Task: estimate the GGA-PBEsol result for Ca2In9Sc (space group I4/mmm).
Answer: D_calc 6.735 g/cm^3, mean nearest-neighbour distance 3.193 Å, a-axis length 6.475 Å, cell parameter along the c axis 27.25 Å and average Sc-site bond length (12 nearest neighbors) 3.207 Å

Q: What does PBE0-1/3 give for Cu2Mo2O7 (space group P-1)?
A: The average volume per atom is 13 Å³ per atom.

Q: What does evGW@r²SCAN give for O4SnTi (space group I-4m2)?
A: The calculated band gap is 5.3 eV.

Q: What does rev-vdW-DF2 give for MnSn2Te4 (space group R-3m)?
A: The formation energy from the elements is -0.2 eV atom⁻¹.